DFT results

compound; case; functional; remark; core-level Pt 4f7/2 binding energy (from the Fermi level, calibrated to one measured line) [eV]; core-level Pt 4f7/2 binding-energy shift (relative to the substrate's own line) [eV]; initial-state part of the Pt 4f7/2 shift (relative to the substrate's own line) [eV]; final-state (screening) part of the Pt 4f7/2 shift (relative to the substrate's own line) [eV]
bare Pt(111); "surface Pt atom (bonded to 9 Pt, and to Si of the adsorbate; 0.2 Å above the adsorbate-free surface's top heavy atom) beside the adsorbed product of the step SiHMe3 → SiMe3* + H*, coverage 0.94 per nm²"; r2SCAN ΔSCF on r2SCAN+rVV10 geometries; "its lab check passed, but had no case like this; the program warned about the relaxation's electronic state; the product may have lower forms"; 71.39; 0.33; -0.17; 0.50